Computed values

We ran r2SCAN+U on rhombohedral NaFe3Pd2O9 (space group R-3c) and found that its crystallographic density Dx is 5.52 g/cm3 and its energy relative to competing phases is 55 meV atom⁻¹. We ran r2SCAN+rVV10 on PtP2 (space group C2/c) and found that its crystallographic density Dx is 8.51 g/cm3 and its cohesion energy is 5.07 eV per atom. Experimentally, PtP2 (Pa-3) has a density of 9.01 g/cm³ (298 K). When monoclinic Ag2Pd3S4 (space group P21/c) is calculated with r²SCAN, the crystallographic density Dx is 6.68 g/cm3 and the cohesion energy is 3.64 eV per atom. We ran r2SCAN+U+rVV10 on tetragonal GeW2O7 (space group P4/nmm) and found that its crystallographic density Dx is 5.53 g/cm3, its energy relative to competing phases is 287 meV atom⁻¹ and its N(EF) is 0.21 per eV per atom. We ran r²SCAN on monoclinic NaPbNdIrO6 (space group P21) and found that its crystallographic density Dx is 8.27 g/cm3 and its energy relative to competing phases is 3 meV atom⁻¹. We ran r²SCAN on rhombohedral ordered Sc0.5In0.5N (space group R-3m) and found that its crystallographic density Dx is 6.50 g/cm3, its energy relative to competing phases is 117 meV atom⁻¹ and its cohesion energy is 5.02 eV per atom. When monoclinic Sr2BiFeO6 (space group C2/m) is calculated with r2SCAN+U, the crystallographic density Dx is 6.72 g/cm3 and the energy relative to competing phases is -13 meV atom⁻¹. We ran r2SCAN+rVV10 on triclinic MoSe3 (space group P-1) and found that its crystallographic density Dx is 6.55 g/cm3, its energy relative to competing phases is 230 meV atom⁻¹ and its cohesion energy is 3.86 eV per atom. We ran r2SCAN+rVV10 on Y2MoO5(O2) (space group P21) and found that its crystallographic density Dx is 5.36 g/cm3, its energy relative to competing phases is 104 meV atom⁻¹ and its cohesion energy is 6.30 eV per atom. We ran r²SCAN on orthorhombic Sc3HfH8 (space group Cmmm) and found that its crystallographic density Dx is 5.02 g/cm3, its energy relative to competing phases is 1 meV atom⁻¹, its cohesion energy is 3.81 eV per atom and its N(EF) is 0.20 per eV per atom. We ran r²SCAN on monoclinic VF4 (space group P21/c) and found that its crystallographic density Dx is 3.30 g/cm3, its energy relative to competing phases is -30 meV atom⁻¹ and its cohesion energy is 4.74 eV per atom. In the lab, VF4 (P21/c) shows a density of 3.15 g/cm³ (293 K, pyknometry) and a cohesive energy of 4.63 eV per atom (heats of formation). When orthorhombic LaSc3O6 (space group Pbcm) (spin polarisation off) is calculated with r2SCAN+rVV10, the crystallographic density Dx is 4.89 g/cm3 and the cohesion energy is 7.25 eV per atom. We ran r²SCAN on trigonal SrSc2TiS6 (space group P-31m) and found that its crystallographic density Dx is 2.78 g/cm3 and its cohesion energy is 5.27 eV per atom. When trigonal CuMgMnPtSe4 (space group P-3m1) is calculated with r2SCAN+rVV10, the crystallographic density Dx is 6.99 g/cm3, the energy relative to competing phases is 70 meV atom⁻¹, the cohesion energy is 3.99 eV per atom and the N(EF) is 0.21 per eV per atom. When monoclinic CsLiMgH4 (space group P21/m) is calculated with r²SCAN, the crystallographic density Dx is 2.29 g/cm3, the energy relative to competing phases is 38 meV atom⁻¹ and the cohesion energy is 2.24 eV per atom. When monoclinic LaVS4 (space group P21/c) is calculated with r2SCAN+rVV10, the crystallographic density Dx is 3.74 g/cm3, the energy relative to competing phases is 118 meV atom⁻¹ and the cohesion energy is 5.08 eV per atom. We ran r²SCAN on tetragonal Ta3AgSi (space group P4/nmm) and found that its crystallographic density Dx is 13.43 g/cm3, its energy relative to competing phases is 242 meV atom⁻¹, its cohesion energy is 6.43 eV per atom and its N(EF) is 0.40 per eV per atom. We ran r²SCAN on tetragonal Sc4Mg3Ag3 (space group P4mm) and found that its crystallographic density Dx is 4.59 g/cm3, its energy relative to competing phases is 13 meV atom⁻¹ and its N(EF) is 0.76 per eV per atom. When triclinic In2MoO3 (space group P-1) is calculated with r²SCAN, the crystallographic density Dx is 6.35 g/cm3, the energy relative to competing phases is 119 meV atom⁻¹, the cohesion energy is 4.61 eV per atom and the N(EF) is 0.32 per eV per atom. We ran r²SCAN on orthorhombic NaTi(CN2)2 (space group Pbcn) and found that its crystallographic density Dx is 2.65 g/cm3, its energy relative to competing phases is 64 meV atom⁻¹ and its cohesion energy is 5.63 eV per atom. When monoclinic CuZr2MoN4 (space group Cm) (spin polarisation off) is calculated with r²SCAN, the crystallographic density Dx is 6.64 g/cm3 and the cohesion energy is 6.09 eV per atom. When trigonal GaTiN (space group P3m1) is calculated with r²SCAN, the crystallographic density Dx is 6.11 g/cm3, the energy relative to competing phases is 227 meV atom⁻¹, the cohesion energy is 5.17 eV per atom and the N(EF) is 0.49 per eV per atom. We ran r²SCAN on cubic BaW4O12 (space group Im-3m) and found that its crystallographic density Dx is 7.68 g/cm3, its energy relative to competing phases is 50 meV atom⁻¹, its cohesion energy is 6.45 eV per atom and its N(EF) is 0.16 per eV per atom. When monoclinic LaRuF7 (space group P21/c) is calculated with r2SCAN+rVV10, the crystallographic density Dx is 4.92 g/cm3, the energy relative to competing phases is 10 meV atom⁻¹ and the cohesion energy is 5.00 eV per atom. We ran GGA-PBEsol on orthorhombic Ca3Lu2CrFe4C10 (space group Amm2) and found that its crystallographic density Dx is 6.03 g/cm3, its energy relative to competing phases is 124 meV atom⁻¹ and its N(EF) is 0.47 per eV per atom. We ran r²SCAN on orthorhombic Cu2WO6 (space group Fddd) and found that its crystallographic density Dx is 6.50 g/cm3, its energy relative to competing phases is 208 meV atom⁻¹ and its cohesion energy is 4.81 eV per atom. We ran r²SCAN on orthorhombic LaTa5N4 (space group Cmcm) and found that its crystallographic density Dx is 13.19 g/cm3, its cohesion energy is 7.44 eV per atom and its N(EF) is 0.37 per eV per atom. We ran r²SCAN on monoclinic LaCu2InO5 (space group Pc) and found that its crystallographic density Dx is 6.33 g/cm3, its energy relative to competing phases is 83 meV atom⁻¹ and its cohesion energy is 4.96 eV per atom. When Sc4C3 (space group R-3m) is calculated with r²SCAN, the crystallographic density Dx is 3.53 g/cm3, the energy relative to competing phases is 124 meV atom⁻¹ and the cohesion energy is 6.08 eV per atom. When VNi3P3 (space group P21/m) is calculated with r2SCAN+rVV10, the crystallographic density Dx is 6.12 g/cm3, the energy relative to competing phases is 125 meV atom⁻¹, the cohesion energy is 4.85 eV per atom and the N(EF) is 0.52 per eV per atom. When tetragonal YMn2SnSi (space group I4mm) is calculated with r²SCAN, the crystallographic density Dx is 5.95 g/cm3, the energy relative to competing phases is 102 meV atom⁻¹, the cohesion energy is 4.15 eV per atom and the N(EF) is 0.50 per eV per atom. We ran r2SCAN+rVV10 on tetragonal FeAlSb (space group P4/nmm) and found that its crystallographic density Dx is 6.30 g/cm3, its energy relative to competing phases is 99 meV atom⁻¹, its cohesion energy is 3.91 eV per atom and its N(EF) is 0.42 per eV per atom.